V6Ba10O25 (space group P-6, No. 174) by HSE06 hybrid DFT -> calculated minimum direct band gap 3.68 eV
AlGa4ZnIr6 (space group P4mm, No. 99) by r2SCAN meta-GGA -> formation energy from the elements -0.5 eV/atom
Ga17O21N3 (space group Cm, No. 8), (101) slab by r²SCAN+rVV10 (remark: may be polar) -> surface energy σ 1.6 J m⁻²
BaCu4Al (space group Cmmm) by r2SCAN meta-GGA -> ρ_calc 6.59 g/cm^3, energy relative to the most stable decomposition products 112 meV per atom, atomisation energy per atom 3.57 eV/atom, density of states at the Fermi energy 0.43 per eV per atom
TiNi2Pd (space group P4/mmm) by r2SCAN meta-GGA -> magnetization M 0.0 μB/atom
Fe3Ta (space group P63/mmc, No. 194), compare: mixture by LDA against the same mixture relaxed again -> energy above the competing phase assemblage in the local-density approximation 125 meV per atom
TlAg2Zn2As3O12 (space group I41/acd, No. 142) by r2SCAN meta-GGA -> G 36 GPa, Young's modulus 98 GPa
AlY3N (space group Pm-3m, No. 221) by r2SCAN meta-GGA -> specific surface energy of the easiest face in its most favourable termination 1.02 J m⁻², WF of the most easily formed facet in its most stable termination 3.03 eV
V2MgCeO8 (space group C2/m, No. 12), (10-1) slab by r2SCAN meta-GGA -> surface energy σ 0.4 J m⁻²
In2Se2S (space group R3m, No. 160) by r²SCAN+rVV10 -> mean atomic volume 26 Å^3/atom
AlBeCo2 (space group Fm-3m, No. 225), (110) slab, no spin by DFT (PBEsol) -> E_vac − EF 4.9 eV
Ga13Cs3As10 (space group P42/mmc, No. 131) by r2SCAN meta-GGA -> ρ_calc 5.38 g/cm^3, energy relative to the most stable decomposition products 36 meV per atom, atomisation energy per atom 3.01 eV/atom
silver(I) tellurite (space group P21/c, No. 14) by the study of doping limits (r²SCAN, against HSE06's band edges) -> n-type Fermi-level limit below EC 1.42 eV
Ir2CaP2 (space group P3221, No. 154) by r²SCANh -> formation energy from the elements -1.1 eV/atom
TcO3F (space group P21/c) by r²SCAN+rVV10 -> depth of the hole polaron level 1.47 eV, energy gain upon hole self-trapping 0.53 eV
MgBe2P2 (space group P-3m1) by r²SCAN+rVV10 -> ρ_calc 2.44 g/cm^3, atomisation energy per atom 3.92 eV/atom
Ni3Ca2Sr (space group C2/m, No. 12), (001) slab, slab: large by RPBE -> adsorption energy of atomic hydrogen at the GGA-RPBE level -0.48 eV, DFT-RPBE CO adsorption energy -0.40 eV, RPBE-calculated ΔE_ads(H) − ΔE_ads(CO) -0.08 eV
Al2RhLi (space group Fm-3m, No. 225), (210) slab by r²SCAN+rVV10 -> surface energy σ 1.8 J m⁻²
BiPtCa (space group F-43m, No. 216) by r²SCAN+rVV10 -> K0 76 GPa
FeMn3 (space group Pmmm, No. 47) by r2SCAN meta-GGA -> magnetization M 1.4 μB/atom
HfNiO3 (space group R-3, No. 148) by r²SCAN+U -> maximum magnetic moment on an individual atom 1.72 μ_B, net magnetization 0.00 T, energy of the lowest non-ferromagnetic order relative to the ferromagnetic state -2 meV per magnetic atom
Cu2PtGa (space group P4/mmm) by r²SCAN+rVV10 -> K0 187 GPa
Sc7O6N2 (space group P-1, No. 2) by r2SCAN meta-GGA -> formation energy from the elements -3.2 eV/atom
La4IrCu2Si3HCl (space group P3m1) by r2SCAN meta-GGA (remark: the magnetic order is undecided) -> maximum magnetic moment on an individual atom 0.14 μ_B, net magnetization 0.03 T, magnitude of the spin polarization at the Fermi level 16 %